[FeCl(H2O)5]2+ in water, octahedral, spin multiplicity 6 by ωB97M-V/SMD//B3LYP-D4 with no outer waters -> WBI of the Fe-Cl bond 0.66, lowest Fe–H2O bond order (Wiberg) 0.19, maximum iron–water bond order (Wiberg) 0.24